* substitutional F at the Co site 0.1 Å below the Co/Si-terminated CoSi(100) surface, relaxed F position: off-site: rev-vdW-DF2 (remark: this method missed its lab check on pure metals; metastable, as the impurity lies lower away from the site) segregation energy relative to the equivalent site 4.3 Å below the surface (negative if this site is favored) -3.85 eV
* W (Im-3m, #229), Rh on W's site at the top of the slip by 1/2[11-1] on (112): RPBE on r2SCAN geometries (remark: not checked against measurements) segregation energy at the site closest to the fault plane (negative = bound) -1.189 eV
* SiC (P6_3mc, #186), Al on Si's site at the double Shockley stacking fault (6,2) on (0001), 4H polytype, Zhdanov stacking sequence running towards the silicon face, in the -1 charge state: HSE06 on r2SCAN geometries (VASP) (remark: not checked against measurements; uncertain by about 0.01 eV from the potential step across the fault) segregation energy (on the site nearest the fault plane, negative if bound, from the bulk's hexagonal site, from the side of the polar fault on which the guest's energy is lower) 0.214 eV, segregation energy (on the lowest site near the fault, negative if bound, from the bulk's hexagonal site, from the side of the polar fault on which the guest's energy is lower) 0.072 eV
* Ru (Fm-3m), In on Ru's site at the intrinsic stacking fault on (111): PBEsol on rescaled r2SCAN geometries (VASP) (remark: not checked against measurements; the reference site may not be converged) segregation energy at the site closest to the fault plane (negative = bound) 0.739 eV, E_seg at the most stable site near the fault, negative for binding -0.091 eV
* Cu (Fm-3m, #225), Cd on Cu's site at the intrinsic stacking fault on (111): PBEsol on r2SCAN geometries (remark: not checked against measurements) segregation energy at the site closest to the fault plane (negative = bound) -0.042 eV